formula; space group; system; theory; remark; result
(120)-oriented Ni2Pd4As3 surface; Amm2; -; RPA, on RPBE's structures; -; CO adsorption energy E_ads calculated within the random-phase approximation (RPA) -0.92 eV
(111)-oriented alpha′-Ag3In surface; -; sites: 2; the study of adsorption in the RPA (on RPBE's orbitals and r2SCAN's structures); -; "CO adsorption energy E_ads calculated within the random-phase approximation (RPA) 0.19 eV; RPA site-preference energy of CO (top minus best other site) -0.37 eV"
(001)-oriented Hf4CuSi4 surface; C2/m; -; RPA, on RPBE's structures; -; CO adsorption energy E_ads calculated within the random-phase approximation (RPA) -1.23 eV
(110)-oriented PdIn surface; Pm-3m; -; RPA, on RPBE's structures; -; CO adsorption energy E_ads calculated within the random-phase approximation (RPA) -0.17 eV
(111)-oriented Hf2Rh6H surface; Fm-3m; -; RPA, on RPBE's structures; -; CO adsorption energy E_ads calculated within the random-phase approximation (RPA) -1.84 eV
(100)-oriented PtGa surface; P213; -; RPA, on RPBE's structures; -; CO adsorption energy E_ads calculated within the random-phase approximation (RPA) -0.94 eV
(010)-oriented YCuGa surface; Pnma; sites: 2; RPA, on RPBE's structures; -; CO adsorption energy E_ads calculated within the random-phase approximation (RPA) -0.96 eV
ZnSnSb2; I-42d; (110) surface; RPA, on RPBE's structures; -; CO adsorption energy E_ads calculated within the random-phase approximation (RPA) -0.06 eV
(001)-oriented HfMoN surface; P4/nmm; sites: 2; RPA, on RPBE's structures; -; CO adsorption energy E_ads calculated within the random-phase approximation (RPA) -0.53 eV
TiPt2Cu; P4/mmm; (111) surface, sites: 1; RPA, on RPBE's structures; -; CO adsorption energy E_ads calculated within the random-phase approximation (RPA) -0.88 eV
(001)-oriented Ho2CoC surface; Immm; -; RPA, on RPBE's structures; -; CO adsorption energy E_ads calculated within the random-phase approximation (RPA) -2.42 eV
(10-11)-oriented hexagonal Ta2N surface; P-31m; -; RPA, on RPBE's structures; -; CO adsorption energy E_ads calculated within the random-phase approximation (RPA) -3.30 eV
(111)-oriented DyTl3 surface; Pm-3m; -; RPA, on RPBE's structures; relaxed again to a volume 8% larger than its try's; CO adsorption energy E_ads calculated within the random-phase approximation (RPA) -0.70 eV
(0001)-oriented Sr2NiZn surface; R3m; -; RPA, on RPBE's structures; -; CO adsorption energy E_ads calculated within the random-phase approximation (RPA) -0.33 eV
(100)-oriented rocksalt HfN surface; -; -; RPA, on RPBE's structures; -; CO adsorption energy E_ads calculated within the random-phase approximation (RPA) -0.79 eV
(001)-oriented Ti3SiN surface; Cmcm; -; RPA, on RPBE's structures; -; CO adsorption energy E_ads calculated within the random-phase approximation (RPA) -1.96 eV
(0001)-oriented Ti2Si surface; P-62m; -; RPA, on RPBE's structures; -; CO adsorption energy E_ads calculated within the random-phase approximation (RPA) -2.50 eV
(001)-oriented Hf5TiN5 surface; C2/m; -; RPA, on RPBE's structures; -; CO adsorption energy E_ads calculated within the random-phase approximation (RPA) -2.41 eV
(110)-oriented B2 HfRh surface; -; -; RPA, on RPBE's structures; -; CO adsorption energy E_ads calculated within the random-phase approximation (RPA) -1.22 eV
(0001)-oriented LaGdO2 surface; R-3m; sites: 1; the study of adsorption in the RPA (on RPBE's orbitals and r2SCAN's structures); -; CO adsorption energy E_ads calculated within the random-phase approximation (RPA) -2.11 eV
(001)-oriented SrRuB surface; P4/nmm; -; RPA, on RPBE's structures; -; CO adsorption energy E_ads calculated within the random-phase approximation (RPA) -1.07 eV
(100)-oriented NiIr3Si2 surface; P-4m2; -; RPA, on RPBE's structures; -; CO adsorption energy E_ads calculated within the random-phase approximation (RPA) -1.75 eV
(100)-oriented Ag2NiF4 surface; P21/c; sites: 2; the study of adsorption in the RPA (on RPBE's orbitals and r2SCAN's structures); -; "CO adsorption energy E_ads calculated within the random-phase approximation (RPA) -0.43 eV; RPA site-preference energy of CO (top minus best other site) -0.25 eV"
(111)-oriented L12 NbZn3 surface; Pm-3m; -; RPA, on RPBE's structures; -; CO adsorption energy E_ads calculated within the random-phase approximation (RPA) -1.76 eV
(100)-oriented ordered Zr0.5Ti2.5N2 surface; C2/m; -; RPA, on RPBE's structures; -; CO adsorption energy E_ads calculated within the random-phase approximation (RPA) -3.71 eV
(101)-oriented LuMnRu surface; Imma; sites: 1; RPA, on RPBE's structures; -; CO adsorption energy E_ads calculated within the random-phase approximation (RPA) -2.03 eV
(0001)-oriented shandite-type Ni3In2Se2 surface; -; -; RPA, on RPBE's structures; -; CO adsorption energy E_ads calculated within the random-phase approximation (RPA) -0.32 eV
Ni5Cu2Sb; I4/mmm; (114) surface; RPA, on RPBE's structures; -; CO adsorption energy E_ads calculated within the random-phase approximation (RPA) -1.44 eV
(0001)-oriented Al8BC5 surface; R-3m; -; RPA, on RPBE's structures; -; CO adsorption energy E_ads calculated within the random-phase approximation (RPA) -1.12 eV
(001)-oriented YCuSb2 surface; P4/nmm; -; RPA, on RPBE's structures; -; CO adsorption energy E_ads calculated within the random-phase approximation (RPA) -0.50 eV
(110)-oriented ScZrN2 surface; P4/mmm; sites: 2; RPA, on RPBE's structures; -; CO adsorption energy E_ads calculated within the random-phase approximation (RPA) -0.36 eV
(0001)-oriented 211 MAX phase V2AlC surface; -; -; RPA, on RPBE's structures; -; CO adsorption energy E_ads calculated within the random-phase approximation (RPA) -2.05 eV